| crystal | symmetry | theory | remark | result |
|---|---|---|---|---|
| In2ScLiCl6 | Fm-3m | r2SCAN+rVV10 | - | mean Bader atomic volume of lithium 3.5 Å3; mean Bader atomic volume of scandium 9.4 Å3; mean Bader atomic volume of indium 29.9 Å3; mean Bader atomic volume of chlorine 28.6 Å3 |
| ZnCuRhBa | R3m | r2SCAN | - | per-atom electron population of the occupied Zn(3d) states 10; EF-referenced center of mass of the occupied Zn 3d partial DOS -7.21 eV |
| C6H7IN2S | P-1 | r2SCAN+rVV10 | - | formation enthalpy -0.08 eV per atom |
| EuNiAl9 | P63/mmc | r2SCAN | - | density of states at the Fermi level 0.33 per eV per atom |
| BiTmCl6 | C2 | r2SCAN+rVV10 shifted to the HSE06 gap | 4f levels left out | direct-transition absorption onset at α = 1 × 10⁴ cm⁻¹ 5.07 eV; theoretical optical absorption onset relative to Eg 0.04 eV; direct-transition absorption onset at α = 10 × 10⁴ cm⁻¹ 5.11 eV; direct-transition absorption coefficient α(589 nm) 0.00 per μm; ideal solar cell efficiency for a 0.5 μm thick absorber with direct absorption only 0.0 % |
| Cu3Cs3P2 | R-3m | r2SCAN | - | r2SCAN Eg w/o SOC 1.29 eV |
| RhLi | P-6m2 | r2SCAN | - | largest local spin moment inside an integration sphere 0.36 μ_B |
| AuNaCs | I4/mmm | r2SCAN | - | ε1 at 633 nm -1.9; imaginary permittivity ε″ at 633 nm 1.6 |